Compound; Symmetry; System; Functional; Largest P–ligand distance in the first coordination shell [angstrom]; Average transverse strain [%]
orthorhombic B2 N1 P1; Amm2, orthorhombic; -4.5% axial strain in the [100] direction; PBE+D3(BJ); 2.015; 0.663